Mg5LaY2 (I4/mmm), (100) surface, 5.3 Å film by GGA-PBEsol → γ_surf 0.94 J/m²
BaB₆ (Pm3̄m, #221), neutral barium self-interstitial, Ba-rich environment, 56 atoms per supercell by r2SCAN+SOC → formation energy E_f 9.93 eV
Ba₄As₂O(100) slab (I4mm, #107), film 5.1 angstroms in thickness by N12-SX → theoretical E_g^dir 1.111 eV
Pt₃MgO₈ (R3̄m, #166), neutral interstitial copper atom, 48 atoms per supercell by r2SCAN+D3(BJ)-ATM → net magnetic moment of the simulation cell (spin only) 0.920 Bohr magnetons, max. atomic spin moment m_s 0.437 Bohr magnetons
MnC₆N₆H₈O₂ (C2/m, #12) by GAM → max. atomic spin moment m_s 4.557 Bohr magnetons
Zr5Ni4Al (P4/m), Nb substituting for Zr (4-fold site), 1 in 15 by HSEsol → DOS near E_F (about ±0.4 eV) 0.476 states/eV per atom
SnGaAu₄Sb₂(100) slab (I4/mmm, #139), film 14.0 angstroms in thickness by r²SCAN → average nearest-neighbor distance 2.731 Å, extent of the slab's atomic coordinates along the surface normal 11.47 Å, shortest nearest-neighbor distance 2.644 Å
PbNb₅Ta₃ (Imm2, #44) by OFR2 (remark: doubtful: the cells may differ in a second way, such as a distortion that only some of them made, so their differences needn't come from the stated change) → DOS near E_F (about ±0.4 eV) 0.932 states/eV per atom
beta-Nb2C (P-31m), (11-20) surface, 10.8 Å film by rev-vdW-DF2 (remark: doubtful: it includes the strain energy of another functional's geometry) → γ_surf 3.52 J/m²
Ga₄In₂P₅Sb (Cm, #8), neutral vacant indium site (next to 4 P), 36-atom host supercell, chemical potentials taken from the elemental phases by GGA-PBEsol → formation energy E_f 3.54 eV
Sn₆In₅(110) slab (C2/m, #12), film 16.2 angstroms in thickness by HISS → E_vac − E_F 4.20 eV
HfBa₂Te₄ (P2₁/m, #11), scandium at the hafnium position, substitution level 1/4 by DFT-LDA (remark: doubtful: it includes the strain energy of another functional's geometry) → substitution energy -0.37 eV
Ag₃Au₄Pd(100) slab (I4/mmm, #139), film 4.0 angstroms in thickness by HSE → DOS near E_F (about ±0.2 eV) 0.202 states/eV per atom
Mg2NbRh4In (P4/mmm), Pt substituting for Rh, 1 in 16 by PET-OMat-S (machine-learned potential) → substitution energy -0.04 eV
AlMoV₆ (Amm2, #38), silicon at the aluminum position, substitution level 1/4 by r²SCAN → a-axis length 4.216 Å, b-axis lattice constant 6.056 Å, length of lattice vector c 8.524 Å, mean dopant-site bond length (CN = 14) 2.763 Å, volume change per atom -0.714 %
NaHgF3 (R3c), (11-20) surface, 5.9 Å film by r2SCAN+D3(BJ)-ATM → theoretical E_g^dir 2.888 eV
NaRb₅O₂Te (P4/mmm, #123), neutral vacant tellurium site, 36 atoms per supercell by r²SCAN → mean radial shift ⟨Δr⟩ of the defect's first neighbours (negative if inward) 0.135 Å, largest atomic shift in the host crystal 0.139 Å
K2SnTeO6 (R3), neutral Te interstitial, 30-atom cell, from the pure elements by SevenNet-0 (machine-learned potential) → formation energy E_f 2.94 eV
NbZr₃C₄ (Cmmm, #65), neutral vacant zirconium site (site 1 of 2), 32-atom host supercell, chemical potentials taken from the elemental phases by PET-OMAD-S (machine-learned potential) → formation energy E_f 8.01 eV
AgPt (Pmmn, #59), lead at the silver position, substitution level 1/16 by HSE → DOS near E_F (about ±0.4 eV) 0.344 states/eV per atom
InAl₃Cu₄La₃ (R3m, #160) by r²SCAN → DOS near E_F (about ±0.4 eV) 0.421 states/eV per atom
Ni₂Mg (Fd3̄m, #227), silver at the nickel position, substitution level 1/16 by PBEsol+DMFT → maximum long-time d-shell magnetic moment in the paramagnetic phase 0.142 Bohr magnetons, largest unscreened (instantaneous) d-shell local moment 0.967 Bohr magnetons
ordered Cd₀.₂Hg₀.₂Zn₀.₆Se(100) slab (Imm2, #44), film 8.2 angstroms in thickness by HSE03 → theoretical E_g^dir 1.914 eV
NiCuBaF₆ (C2, #5) by r²SCAN → max. atomic spin moment m_s 1.761 Bohr magnetons, median optical transition energy 12.66 eV